## K₂Ga₄O₇(10-10) slab (space group P-31m, trigonal)
r2SCAN+rVV10 results
E_vac − E_CBM (semilocal DFT): 1.60 eV
E_vac − E_VBM (semilocal DFT): 5.42 eV

## La₄Ge₅Si₂(001) slab (space group P2/m, monoclinic)
DFT (r2SCAN) results
surface energy: 0.7 J/m2